First-principles data

Calculations on In3Al3N5P (P3m1) (+0.8% biaxial strain in the (0001) plane) with r²SCAN (remark: doubtful) yield a ΔE vs. the undeformed cell of 0.904 meV/atom.
With SevenNet-0 (machine-learned potential), we obtain for BaGdSi₄ (Immm, No. 71) ((010) biaxial strain, ε = +1%) a ΔE vs. the undeformed cell of 1.076 meV/atom and an avg. in-plane stress (+ = tension) of 0.750 GPa.